According to GGA-PBE, Sb$_{Ge}$ in HfSn$_2$GeN$_4$ in #8 (sublattice concentration 1/4) has a calculated energy gap between occupied and unoccupied states of 0.000 eV. At the GGA-PBEsol level, V$_{Rb}^{0}$ in RhKRbF$_6$ in #216 (36 atoms per supercell) (remark: doubtful) shows a N(E) within ~0.4 eV of E$_F$ of 0.509 states/eV per atom and a DOS spin polarization near E$_F$ of -80.61 %.